Calculated properties

## a-InGaZnO4 model prepared by cooling at 3 K/ps, O atom (bonded to 1 In, 1 Ga and 1 Zn; 3.81 Å from the defect) at an O vacancy holding one H (charge -1; as H on metal; the missing O was bonded to 2 In and 1 Zn; nearest metals In at 1.8 Å, In at 1.8 Å, Zn at 2.0 Å, Ga at 3.0 Å and Ga at 3.4 Å)
r2SCAN results
remark: not checked against measurements; a learned potential made the glass; metals trap two of the electrons, and in HSE06 such forms are almost never as stable as charge +1; without the cell's charged background, about 0.2 eV higher per unit of positive charge; with the core hole its sign may differ
initial-state oxygen 1s core-electron binding energy minus its mean value in the film without defects: -0.24 eV
initial-state contribution to the O 1s binding energy shift, referenced to the same atom with no defect present: 0.01 eV